First-principles data

The (11-20) surface of titanium aluminide (TiAl) in P-6m2 (4.3 Å film) was studied in PBEsol, where its surface energy equals 1.7 J/m².

the SrZn2Sb2 (11-20) surface in P-3m1 (6.7 Å film) was studied in r2SCAN, where its electron affinity equals 3.2 eV.

Within PBE, a neutral missing Cr atom (v_{Cr}) in C40 chromium disilicide (27-atom cell) is found to have a mean outward shift of the defect site's first shell of neighbours of -0.033 Å and a largest shift of a host atom of 0.081 Å.

A neutral Hf-on-Bi antisite in HfPdBi in I4mm (27-atom cell) was studied in PBE, where its mean outward shift of the defect site's first shell of neighbours equals -0.083 Å and its largest shift of a host atom equals 0.221 Å.

Within PET-OMAD-S (machine-learned potential), LiZnPTeSe3 in P1 is found to have a transverse speed of sound in a polycrystal of 1.578 km/s and an elastic Debye temperature of 177.8 K.

LaNi2Ge2 in Fmmm was studied in revPBE (remark: doubtful), where its density of states within about 0.4 eV of the Fermi level equals 0.743 states/eV per atom.

Within r2SCAN+D3(BJ), ScAsSe2Te in R3m is found to have a volume of 25 Å³ per atom.

A P-on-Se substitution (P_{Se}) (next to 3 Mo) in ordered W0.25Mo0.75S1.5Se0.5 in P3m1 (16.7% P) was studied in PBE+D3(BJ), where its lattice constant a equals 3.182 Å, its lattice constant c equals 24.21 Å, its mean distance from the doped site to its 3 nearest neighbours equals 2.417 Å and its change in volume per atom equals -1.109 %.